Calculated properties

When Ir(C2H4)2(acac) adsorbed on Ir(111) precovered with 7.4 Si per nm² (1.61 nm² cell, acac: acetylacetonate) is calculated with rev-vdW-DF2, the net Bader charge on the adsorbate is -2.03 e, the work function change on adsorption is -0.83 eV and the highest harmonic wavenumber of the adsorbate is 3128 cm-1.